Compound; Space group; Functional; Remark; Result; measured
Sc2Sb2S3Te3; #12; PBE+D3(BJ); without LO-TO splitting; highest-frequency Γ mode without LO–TO splitting 286 1/cm; -
h-ScN; P63/mmc; PBE0; -; calculated band gap Eg 2.19 eV; ScN (Fm-3m): band gap 0.9 eV